Computed values

| crystal | space group | functional | remark | heat of formation [eV per atom] | observed |
|---|---|---|---|---|---|
| Ag3PO4 | P-3m1 | LDA | doubtful: it includes the strain energy of another functional's geometry | -1.27 | Ag3PO4 (cubic, P-43n): formation enthalpy -990 kJ/mol (298 K) |
| ordered AgTa₀.₅Nb₂.₅O₈ | P1 | r2SCAN+D3(BJ) | doubtful: it includes the strain energy of another functional's geometry | -2.59 | - |